Simulation summary

Within ωB97M-V/C-PCM//B3LYP-D4, the aqueous oxidation of the Ge-Ge bond of Ge(OGeH3)2(GeH3)-GeH3 (a cluster model of germanium under its native oxide) by peracetic acid (stepwise oxidation mechanism, 3 additional explicit waters, etchant concentration 1 mol/L) (remark: this method missed its lab check; the change with temperature is unreliable; probably too high, as this functional overestimates saddles with a long O-O bond; ωB97M-V's barriers for Ge and SiGe are far above those from measured etch rates) is found to have a per-bond log10 TST rate (rate in s⁻¹) for 1 M etchant at T = 80 °C of -3.3.